Simulation summary

Within B3LYP-D4/C-PCM, the fourth transition state in the aqueous cleavage of the Si-N bond of Si(NH2)3-NHSi(OH)3 (a cluster model of silicon nitride) by H3PO4 (3 further explicit waters, etchant at 1 mol/L, associative path; at this point: Si-N breaks) is found to have a length of the Si–N bond to the leaving group of 2.652 angstrom and an absolute value of the imaginary frequency of 95 1/cm. An O atom (bonded to 3 Ga; 3.21 Å from the defect) at an O vacancy (charge 0; the missing O was bonded to 3 Ga; nearest metals Ga at 1.5 Å, Ga at 1.6 Å, Ga at 2.5 Å, Ga at 3.3 Å and Ga at 3.3 Å) in am-Ga2O3 was studied in DFT (r2SCAN) (remark: such values missed their lab check; a learned potential made the glass), where its electric quadrupole coupling constant C_Q of the O-17 nucleus equals 3.92 MHz and its electric field gradient asymmetry parameter equals 0.68. Within LAK on r²SCAN geometries, an O atom (neighbours Zn at 2.00 Å (which has 4 O), In at 2.17 Å (6 O), In at 2.17 Å (5 O), In at 2.20 Å (5 O); 2.75 Å from the defect) at an O vacancy (charge +2; the missing O was bonded to 3 In and 1 Zn; nearest metals In at 2.3 Å, In at 2.3 Å, Zn at 2.6 Å, In at 2.6 Å and In at 3.7 Å) in amorphous mixed oxide of indium, gallium and zinc in the atomic proportions 5:1:3 (remark: such values missed their lab check; a learned potential made the glass) is found to have an electric quadrupole coupling constant C_Q of the O-17 nucleus of -1.74 MHz and an electric field gradient asymmetry parameter of 0.45. Within r²SCAN+rVV10//rev-vdW-DF2, Mo(NH2)F(ad) → Mo(NH2)(ad) + F(ad) on β-Mo2N(001) (Mo/N-terminated) (remark: this method puts whole depositions too far uphill) is found to have a ΔE of reaction with adsorbates at infinite separation of 0.72 eV. Within r²SCAN+rVV10, Ca-Si co-doped h-BN-like AlN (8.33% Ca, 8.33% Si of cation sites), constrained to be planar (film constrained in plane to the (0001) net of the wurtzite phase, equibiaxial strain +1%, alloy modeled by one Al40Ca4Si4N48 SQS) (remark: not checked against measurements) is found to have a unit-cell parameter a of 3.172 angstrom and a lattice constant c of 4.412 angstrom. The reaction O-H* + Ru(C6H6)(chd) → O-Ru(C6H6)(chd·H)* (Ru(C6H6)(chd) = (benzene)(1,3-cyclohexadiene)ruthenium) on amorphous HfO2 with 6.7 OH/nm² (surface cell area 1.19 nm²) was studied in rev-vdW-DF2//r²SCAN+rVV10 (remark: not checked against measurements; one patch of a glass that a learned potential made), where its energy change of reaction from isolated reactants to adsorbed products equals -0.49 eV. gaseous CoS (name: cobalt monosulfide) was studied in B2GP-PLYP-D3(BJ)//ωB97X-D3(BJ) (remark: the doublet is spin-contaminated, so the true gap may differ much), where its electronic energy difference E(doublet) − E(quartet) equals 0.13 eV. the perovskite polymorph of CaTiO3 ((001) film clamped to the lattice of SrRuO3, space group Pmn21, pseudocubic axes a ≤ b) was studied in PBEsol on r²SCAN+rVV10 geometries (remark: not checked against measurements), where its avg. O Born effective charge (BEC, aa component) equals -2.80 e, its mean Born effective charge Z*_bb of O equals -2.80 e and its average Born effective charge of O along the c axis equals -3.06 e. Within RPBE at r²SCAN's lattice, H at an interstitial site in wurtzite AlN (charge -1, C3v symmetry, local vibrational mode: the highest of 2, 2-fold degenerate) is found to have a harmonic vibrational wavenumber of 1661 1/cm. gaseous VI3 was studied in ωB97M-V//PBE0-D3(BJ), where its open-shell broken-symmetry singlet energy relative to the triplet equals 43.7 kJ/mol. The reaction Ru(EtCp)2 → C14H17Ru* + H* (by C-H scission; Ru(EtCp)2 = bis(ethylcyclopentadienyl)ruthenium) at a full inhibitor layer of pivalic acid (bound by tBuCOOH → C5H9O2* + ½ H2; 3.4 per nm²) on bare Cu(111) surface (surface cell area 1.48 nm²) was studied in rev-vdW-DF2//r²SCAN+rVV10 (remark: not checked against measurements; the inhibitors move aside, over an unknown barrier), where its energy change of reaction from isolated reactants to adsorbed products equals 1.79 eV. Within scalar-relativistic PBE0, the isolated neutral Na–Ca diatomic system (lowest potential curve found, separated-atom asymptote set to zero) (remark: not checked against measurements) is found to have an interaction potential at an internuclear distance of 0.9 Å of 87.59 eV, an interaction potential at an internuclear distance of 1 Å of 62.26 eV, an interaction potential at an internuclear distance of 1.1 Å of 44.00 eV, an interaction potential at an internuclear distance of 1.2 Å of 30.81 eV, an interaction potential at an internuclear distance of 1.3 Å of 21.64 eV and an interaction potential at an internuclear distance of 1.4 Å of 15.29 eV. Within hybrid DFT (HSE06), substitutional Hf on the Sn site in rutile SnO2 (ground-state configuration in each charge state) (remark: not checked against measurements) is found to have a ΔE_f (q = 0) at a hydrostatic volume change ΔV/V_0 = -1.5% of 40 meV, a ΔE_f (q = 0) at a hydrostatic volume change ΔV/V_0 = +1.5% of -36 meV, a change in defect formation energy at -2% biaxial strain in the (001) plane for charge state 0 of 65 meV, a change in defect formation energy at +2% biaxial strain in the (001) plane for charge state 0 of -42 meV, a ΔE^f (q = 0, σ ∥ [100], ε = -1%) of 6 meV and a ΔE^f (q = 0, σ ∥ [100], ε = +1%) of -5 meV. the dissociative (e,2e) reaction of gas-phase RuOI leading to neutral RuO and the I⁺ ion was studied in CCSD(T)//ωB97X-D3(BJ) (remark: not checked against measurements; some of this molecule's thresholds have a large triples correction; includes a large, rough spin-orbit shift; a ground state's spin is unsure), where its thermochemical threshold E_th(0 K) equals 12.76 eV. Within r²SCAN-D4//ωB97X-D3(BJ), the gas-phase dissociative electron attachment e⁻ + LaCl2(OiPr) → LaCl(OiPr)⁻ + Cl (remark: not checked against measurements) is found to have a thermochemical threshold E_th(0 K) of 4.55 eV. Within hybrid DFT (HSE06), a vacancy of Te beside a vacancy of Te in the same plane in free-standing monolayer 2H-WTe2 (remark: such values missed their lab check) is found to have a (+/0) charge transition level above the VBM of 0.11 eV, a (+/0) charge transition level below the CBM of 1.42 eV, a charge-state transition energy E(+1/0) on the absolute vacuum scale of -4.89 eV, a (0/-) charge transition level above the VBM of 0.87 eV, a (0/-) charge transition level below the CBM of 0.66 eV and a charge-state transition energy E(0/-1) on the absolute vacuum scale of -4.13 eV.